Computed values

Formula	Symmetry	Method	Result
apatite-type Ba$_5$Os$_3$O$_{15}$Cl	-	r2SCAN meta-GGA	single-axis rms displacement u$_{rms}$ (Ba, 298 K) 0.099 Å; single-axis rms displacement u$_{rms}$ (Os, 298 K) 0.085 Å; single-axis rms displacement u$_{rms}$ (Cl, 298 K) 0.154 Å; single-axis rms displacement u$_{rms}$ (O, 298 K) 0.120 Å
K$_3$BiO$_3$	I$\bar{4}$3m	r2SCAN meta-GGA	single-axis rms displacement u$_{rms}$ (K, 298 K) 0.136 Å; single-axis rms displacement u$_{rms}$ (Bi, 298 K) 0.117 Å; single-axis rms displacement u$_{rms}$ (O, 298 K) 0.128 Å
Ba2LuInSe5	Cmc21	r2SCAN+rVV10	single-axis rms displacement u$_{rms}$ (Ba, 298 K) 0.107 Å; single-axis rms displacement u$_{rms}$ (Lu, 298 K) 0.098 Å; single-axis rms displacement u$_{rms}$ (In, 298 K) 0.114 Å; single-axis rms displacement u$_{rms}$ (Se, 298 K) 0.105 Å
Pd$_3$As$_2$S$_8$	P$\bar{3}$m1	r2SCAN+rVV10	single-axis rms displacement u$_{rms}$ (Pd, 298 K) 0.113 Å; single-axis rms displacement u$_{rms}$ (As, 298 K) 0.120 Å; single-axis rms displacement u$_{rms}$ (S, 298 K) 0.137 Å
CoMn2O6	C2/m	r2SCAN+U+rVV10	single-axis rms displacement u$_{rms}$ (Co, 298 K) 0.067 Å; single-axis rms displacement u$_{rms}$ (Mn, 298 K) 0.069 Å; single-axis rms displacement u$_{rms}$ (O, 298 K) 0.077 Å
monoclinic C2H3O7PU	P2_1/c	r2SCAN+rVV10	single-axis rms displacement u$_{rms}$ (U, 298 K) 0.092 Å; single-axis rms displacement u$_{rms}$ (H, 298 K) 0.192 Å; single-axis rms displacement u$_{rms}$ (C, 298 K) 0.121 Å; single-axis rms displacement u$_{rms}$ (P, 298 K) 0.090 Å; single-axis rms displacement u$_{rms}$ (O, 298 K) 0.131 Å
CsCeS$_2$	R$\bar{3}$m	r2SCAN+rVV10	single-axis rms displacement u$_{rms}$ (Cs, 298 K) 0.134 Å; single-axis rms displacement u$_{rms}$ (Ce, 298 K) 0.088 Å; single-axis rms displacement u$_{rms}$ (S, 298 K) 0.100 Å
D03 trimanganese silicide	-	r2SCAN meta-GGA	single-axis rms displacement u$_{rms}$ (Mn, 298 K) 0.064 Å; single-axis rms displacement u$_{rms}$ (Si, 298 K) 0.077 Å